First-principles data

amorphous InGaZnO₄, O atom (of a hydroxyl; neighbours Ga at 2.02 Å (which has 5 O), In at 2.28 Å (6 O), In at 2.33 Å (5 O); H at 0.983 Å; 0.98 Å from the defect) at interstitial H (charge +1; as a hydroxyl; nearest metals In at 2.5 Å, In at 2.7 Å, In at 2.7 Å, Ga at 2.7 Å and Ga at 2.8 Å) | DFT-r2SCAN (remark: not checked against measurements; a learned potential made the glass; without the cell's charged background, about 0.2 eV higher per unit of positive charge; with the core hole its sign may differ) | initial-state contribution to the O 1s binding energy shift from the average over O atoms in the defect-free film: 1.07 eV | initial-state O 1s core-level shift (CLS) from the same atom's binding energy in the pristine structure: 1.28 eV